| Compound | Case | Functional | Remark | Result |
|---|---|---|---|---|
| CH3CH2CH2CH3 adsorbed on Ru(10-15) | - | RPBE//rev-vdW-DF2 | the same calculation in rev-vdW-DF2 missed its lab check | adsorption energy ΔE$_{ads}$ (exothermic negative) 0.17 eV; formation energy w.r.t. CH$_4$(g) + H$_2$(g) 2.56 eV |
| HCl adsorbed on α-quartz SiO2(10-10) with 7.6 vicinal silanols per nm² | molecularly adsorbed at 0.76 per nm² | RPA+rSE@PBEsol//r²SCAN+rVV10 | not checked against measurements | adsorbate binding energy E$_b$ (more negative = stronger binding) -0.30 eV |
| ClF$_3$ adsorbate on hydroxylated monoclinic HfO$_2$($\bar{1}$11) with surface densities of 2.3 nm⁻² terminal OH, 2.3 nm⁻² bridging OH and 2.3 nm⁻² H$_2$O | molecularly adsorbed at 0.76 per nm² | ωB97M-V//r²SCAN+rVV10 | not checked against measurements; partly dissociated, with a bond stretched by over 18% | adsorbate binding energy E$_b$ (more negative = stronger binding) -1.52 eV |
| SiMe3(OMe) adsorbed on Si(100)-(2×1), with one H on each dimer atom | molecularly adsorbed at 0.85 per nm² | RPA@PBEsol//r²SCAN+rVV10 | not checked against measurements | adsorbate binding energy E$_b$ (more negative = stronger binding) -0.25 eV |